Computed values

## α-quartz SiO2 [P3221], B on Si's site next to P on Si's site, net spin 1 μB at charge -1 and 0 μB at charge -2, in a metastable form at charge -1
HISS results
remark: one charge is never the lowest (negative U); the pair isn't bound at some charges; such values missed their lab check
lattice relaxation energy in charge state -1, starting from the relaxed structure of charge state -2: 3.20 eV
lattice relaxation energy in charge state -2, starting from the relaxed structure of charge state -1: 3.05 eV

## germanium-I, nitrogen–oxygen defect pair (N_{Ge}–O_{i}), N↑ − N↓ equivalent to 1 μB at q = 0 and 0 μB at q = -1
r²SCAN results
remark: from an extrapolated curve; such values missed their lab check
lattice relaxation energy in charge state 0, starting from the relaxed structure of charge state -1: 0.27 eV
S (q = 0, from the q = -1 geometry): 19

## 2H-WSe2 [P63/mmc], interstitial H, net spin 0 μB at charge +1 and 1 μB at charge 0
HISS results
remark: such values missed their lab check
lattice relaxation energy in charge state +1, starting from the relaxed structure of charge state 0: 0.44 eV
S (q = +1, from the q = 0 geometry): 25
effective harmonic phonon energy of the q = +1 potential energy curve in the +1/0 configuration coordinate diagram: 17 meV
lattice relaxation energy in charge state 0, starting from the relaxed structure of charge state +1: 0.31 eV
S (q = 0, from the q = +1 geometry): 23
effective harmonic phonon energy of the q = 0 potential energy curve in the +1/0 configuration coordinate diagram: 14 meV

## wurtzite AlN [P63mc], Si on Al's site next to a vacancy of N, net spin 0 μB at charge -2 and 1 μB at charge -3
DD-r2SCAN results
remark: one charge is never the lowest (negative U); such values missed their lab check
lattice relaxation energy in charge state -2, starting from the relaxed structure of charge state -3: 1.07 eV
lattice relaxation energy in charge state -3, starting from the relaxed structure of charge state -2: 1.26 eV

## ordered InAs0.25P0.75 [P-43m, no. 215], aluminum interstitial (Al_{i}), atomically ordered alloy
DD-RSH-CAM results
remark: a lower state may be missing; unreliable, as a larger cell changes the relaxation energy greatly; this method missed its lab check on levels
Franck–Condon shift for hole capture at charge +2: 0.15 eV

## cubic gallium phosphide, hydrogen interstitial (H_{i}), overall spin moment 1 μB when the defect charge is 0, 0 μB when it is -1, metastable arrangement when it is 0
HISS results
remark: one charge is never the lowest (negative U); such values missed their lab check
lattice relaxation energy in charge state 0, starting from the relaxed structure of charge state -1: 0.66 eV
S (q = 0, from the q = -1 geometry): 34
effective harmonic phonon energy of the q = 0 potential energy curve in the 0/-1 configuration coordinate diagram: 19 meV
lattice relaxation energy in charge state -1, starting from the relaxed structure of charge state 0: 0.49 eV
S (q = -1, from the q = 0 geometry): 21
effective harmonic phonon energy of the q = -1 potential energy curve in the 0/-1 configuration coordinate diagram: 22 meV

## zinc-blende Si0.5Ge0.5, phosphorus–vacancy defect pair (P_{Ge}–Va_{Si}), ordered-alloy cell, N↑ − N↓ equivalent to 0 μB with defect charge +1 and 1 μB with defect charge 0
DD-r2SCAN results
remark: such values missed their lab check
lattice relaxation energy in charge state +1, starting from the relaxed structure of charge state 0: 0.10 eV
S (q = +1, from the q = 0 geometry): 12
effective harmonic phonon energy of the q = +1 potential energy curve in the +1/0 configuration coordinate diagram: 9 meV
lattice relaxation energy in charge state 0, starting from the relaxed structure of charge state +1: 0.09 eV
S (q = 0, from the q = +1 geometry): 9.8
effective harmonic phonon energy of the q = 0 potential energy curve in the +1/0 configuration coordinate diagram: 9 meV

## α-alumina, silver interstitial (Ag_{i}), overall spin moment 1 μB when the defect charge is 0, 0 μB when it is -1, metastable arrangement when it is 0
r²SCAN results
remark: one charge is never the lowest (negative U); such values missed their lab check
lattice relaxation energy in charge state 0, starting from the relaxed structure of charge state -1: 1.80 eV
lattice relaxation energy in charge state -1, starting from the relaxed structure of charge state 0: 1.58 eV

## ordered Hf0.5Zr0.5O2 [Pc, no. 7], silicon–vacancy defect pair (Si_{Hf}–Va_{O}), O position, neighbour shell 2 Hf + 1 Zr averaging 2.11 Å, spin moment 1 μB at q = +1, 0 μB at q = 0, metastable at q = +1
r²SCAN results
remark: it has rearranged away from the named sites; one charge is never the lowest (negative U); such values missed their lab check
lattice relaxation energy in charge state +1, starting from the relaxed structure of charge state 0: 1.31 eV
S (q = +1, from the q = 0 geometry): 41
effective harmonic phonon energy of the q = +1 potential energy curve in the +1/0 configuration coordinate diagram: 27 meV
lattice relaxation energy in charge state 0, starting from the relaxed structure of charge state +1: 1.41 eV
S (q = 0, from the q = +1 geometry): 38
effective harmonic phonon energy of the q = 0 potential energy curve in the +1/0 configuration coordinate diagram: 32 meV

## 4H-silicon carbide [P63mc, no. 186], complex of substitutional vanadium on the silicon site and a vacant silicon site, hk configuration on Si sites, total magnetic moment 1 μ_B for q = -2 and 0 μ_B for q = -3
DD-r2SCAN results
remark: the spin is unsure; may be a broken-symmetry spin state; such values missed their lab check
lattice relaxation energy in charge state -2, starting from the relaxed structure of charge state -3: 0.37 eV
S (q = -2, from the q = -3 geometry): 6.4
effective harmonic phonon energy of the q = -2 potential energy curve in the -2/-3 configuration coordinate diagram: 49 meV
lattice relaxation energy in charge state -3, starting from the relaxed structure of charge state -2: 0.38 eV
S (q = -3, from the q = -2 geometry): 6.9
effective harmonic phonon energy of the q = -3 potential energy curve in the -2/-3 configuration coordinate diagram: 48 meV

## rutile titanium dioxide [P42/mnm, no. 136], substitutional technetium on the titanium site (Tc_{Ti}), N↑ − N↓ equivalent to 3 μB at q = 0 and 2 μB at q = -1
r²SCAN results
remark: one charge would lose its carrier to a band; depends on the cell's size; such values missed their lab check
lattice relaxation energy in charge state 0, starting from the relaxed structure of charge state -1: 0.73 eV
S (q = 0, from the q = -1 geometry): 17
effective harmonic phonon energy of the q = 0 potential energy curve in the 0/-1 configuration coordinate diagram: 32 meV
effective harmonic phonon energy of the q = -1 potential energy curve in the 0/-1 configuration coordinate diagram: 26 meV

## monoclinic gallium oxide, hafnium–vacancy defect pair (Hf_{Ga}–Va_{Ga}), at Ga sites with 4 O neighbors (average 1.84 Å) and 4 O neighbors (average 1.84 Å), spin moment 1 μB in the -1 charge state and 0 μB in the -2 charge state, with the -1 charge state in a metastable structure
DD-r2SCAN results
remark: it has rearranged away from the named sites; one charge is never the lowest (negative U); such values missed their lab check
lattice relaxation energy in charge state -1, starting from the relaxed structure of charge state -2: 1.35 eV
S (q = -1, from the q = -2 geometry): 34
effective harmonic phonon energy of the q = -1 potential energy curve in the -1/-2 configuration coordinate diagram: 34 meV
lattice relaxation energy in charge state -2, starting from the relaxed structure of charge state -1: 1.46 eV
S (q = -2, from the q = -1 geometry): 34
effective harmonic phonon energy of the q = -2 potential energy curve in the -1/-2 configuration coordinate diagram: 38 meV

## c-silicon, nitrogen–oxygen defect pair (N_{Si}–O_{i}), N↑ − N↓ equivalent to 0 μB at q = +1 and 1 μB at q = 0
DD-r2SCAN results
remark: such values missed their lab check
lattice relaxation energy in charge state +1, starting from the relaxed structure of charge state 0: 0.22 eV
lattice relaxation energy in charge state 0, starting from the relaxed structure of charge state +1: 0.62 eV

## zinc-blende gallium antimonide, substitutional nickel on the gallium site (Ni_{Ga}), N↑ − N↓ equivalent to 2 μB at q = -1 and 1 μB at q = -2
HISS results
remark: such values missed their lab check
lattice relaxation energy in charge state -1, starting from the relaxed structure of charge state -2: 0.13 eV
S (q = -1, from the q = -2 geometry): 11
effective harmonic phonon energy of the q = -1 potential energy curve in the -1/-2 configuration coordinate diagram: 12 meV
lattice relaxation energy in charge state -2, starting from the relaxed structure of charge state -1: 0.12 eV
S (q = -2, from the q = -1 geometry): 10
effective harmonic phonon energy of the q = -2 potential energy curve in the -1/-2 configuration coordinate diagram: 11 meV

## rock-salt magnesium oxide, substitutional scandium on the magnesium site (Sc_{Mg}), N↑ − N↓ equivalent to 0 μB at q = +1 and 1 μB at q = 0
HISS results
remark: such values missed their lab check
lattice relaxation energy in charge state +1, starting from the relaxed structure of charge state 0: 1.37 eV
S (q = +1, from the q = 0 geometry): 17
effective harmonic phonon energy of the q = +1 potential energy curve in the +1/0 configuration coordinate diagram: 78 meV
lattice relaxation energy in charge state 0, starting from the relaxed structure of charge state +1: 1.38 eV
S (q = 0, from the q = +1 geometry): 17
effective harmonic phonon energy of the q = 0 potential energy curve in the +1/0 configuration coordinate diagram: 77 meV

## monoclinic hafnium oxide, yttrium–hydrogen defect pair (Y_{Hf}–H_{i}), overall spin moment 1 μB when the defect charge is -1, 0 μB when it is -2, metastable arrangement when it is -2
HSE06 results
remark: one charge is never the lowest (negative U); the pair isn't bound at some charges; one charge would lose its carrier to a band; such values missed their lab check
lattice relaxation energy in charge state -1, starting from the relaxed structure of charge state -2: 0.79 eV
S (q = -1, from the q = -2 geometry): 22
effective harmonic phonon energy of the q = -1 potential energy curve in the -1/-2 configuration coordinate diagram: 28 meV
lattice relaxation energy in charge state -2, starting from the relaxed structure of charge state -1: 0.57 eV
S (q = -2, from the q = -1 geometry): 14
effective harmonic phonon energy of the q = -2 potential energy curve in the -1/-2 configuration coordinate diagram: 27 meV